Calculations on the (100) facet of B3 Ca1 H1 O6 (No. 33) (terminated by O over H) with r2SCAN meta-GGA yield an occupied surface-state energy relative to the VBM of 0.96 eV and a scalar surface stress ½ Tr f (positive if tensile) of 0.4 N/m.
Calculations on the (011) facet of CoSeO4·5H2O (No. 2) (terminated by O (out of OH2) over 2 H (out of OH2) and H) with r2SCAN+U+rVV10 yield an occupied surface-state energy relative to the VBM of 0.11 eV and a scalar surface stress ½ Tr f (positive if tensile) of 0.5 N/m.
With r2SCAN+U, we obtain for the (001) facet of Al1 Ga2 O6 V1 (No. 15) (terminated by O over 2 O) an occupied surface-state energy relative to the VBM of 0.57 eV and a scalar surface stress ½ Tr f (positive if tensile) of 0.7 N/m.
Calculations on the (210) facet of ordered Mg0.25Cd0.75O (No. 215) (terminated by half a layer of MgCd over O) with r2SCAN meta-GGA yield an occupied surface-state energy relative to the VBM of 0.29 eV and a scalar surface stress ½ Tr f (positive if tensile) of 0.3 N/m.
Calculations on the (10-11) surface of A-type Y2O3 (P-3m1) (ending in half a plane of O over Y) with r2SCAN meta-GGA yield an occupied surface-state energy relative to the VBM of 0.13 eV, an onset of empty surface states below the bulk CB edge of 0.41 eV and a scalar surface stress ½ Tr f (positive if tensile) of 2.1 N/m.
Calculations on the (10-2) facet of Ag2 O4 Te1 (No. 15) (terminated by O over O, O and 2 O) with r2SCAN meta-GGA yield an occupied surface-state energy relative to the VBM of 0.29 eV and a scalar surface stress ½ Tr f (positive if tensile) of 0.4 N/m.
Calculations on the (110) facet of Ga1 Mo1 O4 (No. 109) (terminated by half a layer of O over half a layer of O, GaMo, 2 O, 2 O and GaMo) with r2SCAN+U yield an occupied surface-state energy relative to the VBM of 1.00 eV and a scalar surface stress ½ Tr f (positive if tensile) of 1.6 N/m.
Calculations on the (01-12) facet of Cr1 F6 Zn1 (No. 148) (terminated by F over 2 F) with r2SCAN+U yield an occupied surface-state energy relative to the VBM of 0.18 eV and a scalar surface stress ½ Tr f (positive if tensile) of 0.4 N/m.